Computed values

We ran PBEsol on PdPt2Co3O6 (C2/m) (-2.4% biaxial strain in the (001) plane) and found that its near-Fermi-level density of states (DOS, window half-width ≈ 0.4 eV) is 0.275 states/eV per atom, its ΔE vs. the undeformed cell is 17.41 meV per atom and its average in-plane stress (tensile positive) is -11.59 GPa.
When WRu3O8 (P2/m) (+1.5% biaxial strain in the (001) plane) is calculated with PBEsol (remark: doubtful: the average over energy may be far from the value at the Fermi level itself, and can even change the other way), the near-Fermi-level density of states (DOS, window half-width ≈ 0.4 eV) is 0.622 states/eV per atom.
We ran PBE on hexagonal CrSb (P63/mmc) (started as wurtzite) and found that its near-Fermi-level density of states (DOS, window half-width ≈ 0.4 eV) is 0.513 states/eV per atom, its spin polarization ratio near the Fermi energy is 73.88 %, its largest local magnetic moment (spin contribution) is 3.160 Bohr magnetons and its relative energy E_rel (reference: P63/mmc structure) is 306.4 meV per atom. When CrSb (B8_1 (NiAs type), P63/mmc) is measured, the ordered moment is 2.7 μB (for Cr, given as 2S, below Neel point, neutron diffraction).
We ran r²SCAN on cubic V4AlTe8 (F-43m) (on the lattice of Nb4AlTe8) (remark: doubtful) and found that its near-Fermi-level density of states (DOS, window half-width ≈ 0.4 eV) is 0.372 states/eV per atom and its spin polarization ratio near the Fermi energy is 85.64 %.